Formula & Functional & Result \\
\hline
Σ11(113) copper grain boundary containing interstitial carbon at position 1 in a 3-fold supercell & HSE06 (VASP, on a learned potential's structure, coarse mesh) & E$_{seg}$ per defect -0.54 eV \\
Cu Σ3(111) GB with O substituting for Cu at the tight site in a 7× supercell & r2SCAN (VASP, on a learned potential's structure, cutoff ev: 450, mesh ang: 32) & E$_{seg}$ per defect 0.25 eV; E$_{GB}$ 0.13 J m⁻² \\
a (10-11) grain boundary in Ru with O in hole 3, in a 2-fold cell & r2SCAN (our DFT code, on a learned potential's structure, mesh ang: 32) & E$_{seg}$ per defect -0.27 eV \\